Calculated properties

| formula | symmetry | system | theory | remark | result |
|---|---|---|---|---|---|
| orthorhombic As₂PtRb₂ | Cmcm | hole transport | HSE06 with spin–orbit coupling | - | S at carrier concentration 1e+18 cm⁻³ and T = 300 K 651 uV/K; S at carrier concentration 1e+19 cm⁻³ and T = 300 K 453 uV/K; S at carrier concentration 1e+20 cm⁻³ and T = 300 K 253 uV/K; S at carrier concentration 1e+21 cm⁻³ and T = 300 K 40 uV/K |
| tetragonal Cl₄Cs₂I₂Pd | I4/mmm | conduction electrons | HSE06 with spin–orbit coupling | - | S at carrier concentration 1e+18 cm⁻³ and T = 300 K -477 uV/K; S at carrier concentration 1e+19 cm⁻³ and T = 300 K -284 uV/K; S at carrier concentration 1e+20 cm⁻³ and T = 300 K -128 uV/K; S at carrier concentration 1e+21 cm⁻³ and T = 300 K -32 uV/K |
| triclinic AuI₇Pb₂ | P1̄ | conduction electrons | HSE06 with spin–orbit coupling | - | S at carrier concentration 1e+18 cm⁻³ and T = 300 K -635 uV/K; S at carrier concentration 1e+19 cm⁻³ and T = 300 K -437 uV/K; S at carrier concentration 1e+20 cm⁻³ and T = 300 K -243 uV/K; S at carrier concentration 1e+21 cm⁻³ and T = 300 K -65 uV/K |
| cubic Au₃NbTe₄ | P4̄3m | hole transport | r2SCAN with spin–orbit coupling | The undoped crystal's own electrons and holes change the coefficient by 10 μV/K or more up to 10¹⁸ per cm³ at 900 K, and the second set's often at heavier doping and lower temperature too. Those values hang on the gap, and on giving electrons and holes the same relaxation time. r2SCAN usually makes a gap too narrow. HSE06 gives these bands a gap of 1.46 eV | S at carrier concentration 1e+18 cm⁻³ and T = 300 K 410 uV/K; S at carrier concentration 1e+19 cm⁻³ and T = 300 K 220 uV/K; S at carrier concentration 1e+20 cm⁻³ and T = 300 K 83 uV/K; S at carrier concentration 1e+21 cm⁻³ and T = 300 K 53 uV/K |
| monoclinic AgGaO₈S₂ | C2/m | conduction electrons | HSE06 with spin–orbit coupling | - | S at carrier concentration 1e+18 cm⁻³ and T = 300 K -400 uV/K; S at carrier concentration 1e+19 cm⁻³ and T = 300 K -210 uV/K; S at carrier concentration 1e+20 cm⁻³ and T = 300 K -67 uV/K |
| orthorhombic AsFO₄Sn | Pnma | hole transport | HSE06 with spin–orbit coupling | - | S at carrier concentration 1e+18 cm⁻³ and T = 300 K 654 uV/K; S at carrier concentration 1e+19 cm⁻³ and T = 300 K 457 uV/K; S at carrier concentration 1e+20 cm⁻³ and T = 300 K 268 uV/K; S at carrier concentration 1e+21 cm⁻³ and T = 300 K 119 uV/K |
| monoclinic BaO₆V₂ | C2/m | conduction electrons | HSE06 with spin–orbit coupling | The electrons are so heavy that they may hop rather than move in bands, which the calculation assumes | S at carrier concentration 1e+18 cm⁻³ and T = 300 K -856 uV/K; S at carrier concentration 1e+19 cm⁻³ and T = 300 K -658 uV/K; S at carrier concentration 1e+20 cm⁻³ and T = 300 K -460 uV/K; S at carrier concentration 1e+21 cm⁻³ and T = 300 K -262 uV/K |
| stillwellite-type BO₅PPb | - | hole transport | r2SCAN with spin–orbit coupling | - | S at carrier concentration 1e+18 cm⁻³ and T = 300 K 698 uV/K; S at carrier concentration 1e+19 cm⁻³ and T = 300 K 500 uV/K; S at carrier concentration 1e+20 cm⁻³ and T = 300 K 301 uV/K; S at carrier concentration 1e+21 cm⁻³ and T = 300 K 94 uV/K |
| tetragonal In₂P₄SnZn | I4̄2m | hole transport | HSE06 with spin–orbit coupling | - | S at carrier concentration 1e+18 cm⁻³ and T = 300 K 491 uV/K; S at carrier concentration 1e+19 cm⁻³ and T = 300 K 300 uV/K; S at carrier concentration 1e+20 cm⁻³ and T = 300 K 143 uV/K; S at carrier concentration 1e+21 cm⁻³ and T = 300 K 44 uV/K |
| orthorhombic FO₂V | Pnma | hole transport | HSE06 with spin–orbit coupling | - | S at carrier concentration 1e+18 cm⁻³ and T = 300 K 710 uV/K; S at carrier concentration 1e+19 cm⁻³ and T = 300 K 512 uV/K; S at carrier concentration 1e+20 cm⁻³ and T = 300 K 314 uV/K; S at carrier concentration 1e+21 cm⁻³ and T = 300 K 123 uV/K |
| KSn2(PO4)3 | R-3 | electrons | HSE06 with spin–orbit coupling | - | S at carrier concentration 1e+18 cm⁻³ and T = 300 K -410 uV/K; S at carrier concentration 1e+19 cm⁻³ and T = 300 K -219 uV/K; S at carrier concentration 1e+20 cm⁻³ and T = 300 K -72 uV/K |
| rhombohedral AsGePZn | R3m | hole transport | r2SCAN with spin–orbit coupling | The undoped crystal's own electrons and holes change the coefficient by 10 μV/K or more up to 10²⁰ per cm³ at 300 K, up to 10²⁰ at 600 K and up to 10²⁰ at 900 K, and the second set's often at heavier doping and lower temperature too. Those values, of which some even have their sign reversed, hang on the overlap, and on giving electrons and holes the same relaxation time. r2SCAN can close a real gap. HSE06 gives these bands a gap of 0.04 eV | S at carrier concentration 1e+18 cm⁻³ and T = 300 K -72 uV/K; S at carrier concentration 1e+19 cm⁻³ and T = 300 K -42 uV/K; S at carrier concentration 1e+20 cm⁻³ and T = 300 K 94 uV/K; S at carrier concentration 1e+21 cm⁻³ and T = 300 K 31 uV/K |